First-principles data

orthorhombic VNi6Rh (Amm2) by r2SCAN → EFG tensor eigenvalue Vzz for V 0.27 ×10²¹ V/m², EFG asymmetry parameter η at the V site 0.37, unsigned quadrupole coupling constant (QCC) of V 0.337 MHz, highest-frequency V NQR line 0.071 MHz, EFG tensor eigenvalue Vzz for Rh 7.31 ×10²¹ V/m², EFG asymmetry parameter η at the Rh site 0.53
tetragonal Y2RhIr3Si4 (P-4m2) by r2SCAN → Y 4d orbital occupancy per atom 2.1, centre of gravity of the occupied Y 4d states with respect to the Fermi energy -3.17 eV, Rh 4d orbital occupancy per atom 8.4, centre of gravity of the occupied Rh 4d states with respect to the Fermi energy -3.58 eV, Ir 5d orbital occupancy per atom 8.1, centre of gravity of the occupied Ir 5d states with respect to the Fermi energy -3.85 eV
IrAg2Zn8 (Immm) by r2SCAN → formation enthalpy -0.09 eV/atom
rhombohedral Zr5P2Te4 (R-3m) by r2SCAN+rVV10 → DOS at EF with SOC 0.27 per eV per atom
monoclinic CsMn3O6 (C2) by r2SCAN+U → cell volume per atom 15.6 Å3/atom
monoclinic Y6BiP3Se2 (C2/m) by r2SCAN → cell volume per atom 24.6 Å3/atom
monoclinic Ca3In2P4 (C2/c) by HSE06 → theoretical Eg^dir 1.99 eV, theoretical SOC-corrected band gap 1.91 eV
cubic Cs2NaTbCl6 (Fm-3m) by r2SCAN+rVV10 → EFG tensor eigenvalue Vzz for Cs 0.00 ×10²¹ V/m², EFG tensor eigenvalue Vzz for Na 0.00 ×10²¹ V/m², EFG tensor eigenvalue Vzz for Tb 0.00 ×10²¹ V/m², EFG tensor eigenvalue Vzz for Cl 2.91 ×10²¹ V/m², EFG asymmetry parameter η at the Cl site 0.00, unsigned quadrupole coupling constant (QCC) of Cl 5.75 MHz